Calculated properties

1. Ru2Ir3Zn (P4/mmm): r2SCAN meta-GGA absorption cross section per particle volume (C_abs/V) for a small sphere immersed in water, 400 to 700 nm 8.0 μm²/μm³, absorption cross section per particle volume (C_abs/V) for a small sphere immersed in water, 700 to 1350 nm 2.4 μm²/μm³
2. InZn₃Sr₄ (Pmm2): r2SCAN meta-GGA absorption cross section per particle volume (C_abs/V) for a small sphere immersed in water, 400 to 700 nm 40 μm²/μm³, absorption cross section per particle volume (C_abs/V) for a small sphere immersed in water, 700 to 1350 nm 6.9 μm²/μm³
3. Zn₃Ru₂La (P6/mmm): r2SCAN meta-GGA absorption cross section per particle volume (C_abs/V) for a small sphere immersed in water, 400 to 700 nm 17 μm²/μm³, absorption cross section per particle volume (C_abs/V) for a small sphere immersed in water, 700 to 1350 nm 3.5 μm²/μm³
4. L12 Al₃Yb: r2SCAN meta-GGA absorption cross section per particle volume (C_abs/V) for a small sphere immersed in water, 400 to 700 nm 9.2 μm²/μm³, absorption cross section per particle volume (C_abs/V) for a small sphere immersed in water, 700 to 1350 nm 4.7 μm²/μm³
5. GaCrTaC (P3̄m1): r2SCAN meta-GGA absorption cross section per particle volume (C_abs/V) for a small sphere immersed in water, 400 to 700 nm 11 μm²/μm³, absorption cross section per particle volume (C_abs/V) for a small sphere immersed in water, 700 to 1350 nm 4.3 μm²/μm³
6. AlW₆Ge (Pm3̄): r2SCAN meta-GGA absorption cross section per particle volume (C_abs/V) for a small sphere immersed in water, 400 to 700 nm 8.5 μm²/μm³, absorption cross section per particle volume (C_abs/V) for a small sphere immersed in water, 700 to 1350 nm 4.8 μm²/μm³
7. GaRuV₂ (Immm): r2SCAN meta-GGA absorption cross section per particle volume (C_abs/V) for a small sphere immersed in water, 400 to 700 nm 9.9 μm²/μm³, absorption cross section per particle volume (C_abs/V) for a small sphere immersed in water, 700 to 1350 nm 3.9 μm²/μm³
8. GaNiBa (P2₁/c): r2SCAN meta-GGA absorption cross section per particle volume (C_abs/V) for a small sphere immersed in water, 400 to 700 nm 22 μm²/μm³, absorption cross section per particle volume (C_abs/V) for a small sphere immersed in water, 700 to 1350 nm 6.9 μm²/μm³
9. Zn₇PdLa₂ (P4̄m2): r2SCAN meta-GGA absorption cross section per particle volume (C_abs/V) for a small sphere immersed in water, 400 to 700 nm 25 μm²/μm³, absorption cross section per particle volume (C_abs/V) for a small sphere immersed in water, 700 to 1350 nm 4.2 μm²/μm³
10. Ga₂Cu₂Sc₃ (Immm): r2SCAN meta-GGA absorption cross section per particle volume (C_abs/V) for a small sphere immersed in water, 400 to 700 nm 24 μm²/μm³, absorption cross section per particle volume (C_abs/V) for a small sphere immersed in water, 700 to 1350 nm 5.3 μm²/μm³
11. Ni₅CuTe₈ (F4̄3m): r2SCAN meta-GGA absorption cross section per particle volume (C_abs/V) for a small sphere immersed in water, 400 to 700 nm 25 μm²/μm³, absorption cross section per particle volume (C_abs/V) for a small sphere immersed in water, 700 to 1350 nm 6.2 μm²/μm³
12. Pt₄ZrCa₂Ge₃ (P4̄m2): r2SCAN meta-GGA absorption cross section per particle volume (C_abs/V) for a small sphere immersed in water, 400 to 700 nm 17 μm²/μm³, absorption cross section per particle volume (C_abs/V) for a small sphere immersed in water, 700 to 1350 nm 8.0 μm²/μm³
13. TiNbAl2 (P4/mmm): r2SCAN meta-GGA absorption cross section per particle volume (C_abs/V) for a small sphere immersed in water, 400 to 700 nm 16 μm²/μm³, absorption cross section per particle volume (C_abs/V) for a small sphere immersed in water, 700 to 1350 nm 5.6 μm²/μm³
14. SnSb₁₁ (P3m1): r2SCAN+rVV10 absorption cross section per particle volume (C_abs/V) for a small sphere immersed in water, 400 to 700 nm 7.4 μm²/μm³, absorption cross section per particle volume (C_abs/V) for a small sphere immersed in water, 700 to 1350 nm 2.0 μm²/μm³
15. Hf3PdPt2In2Al (Amm2): r2SCAN meta-GGA absorption cross section per particle volume (C_abs/V) for a small sphere immersed in water, 400 to 700 nm 13 μm²/μm³, absorption cross section per particle volume (C_abs/V) for a small sphere immersed in water, 700 to 1350 nm 3.9 μm²/μm³
16. V₂NiS₆ (C2/m): r2SCAN+rVV10 absorption cross section per particle volume (C_abs/V) for a small sphere immersed in water, 400 to 700 nm 10 μm²/μm³, absorption cross section per particle volume (C_abs/V) for a small sphere immersed in water, 700 to 1350 nm 4.1 μm²/μm³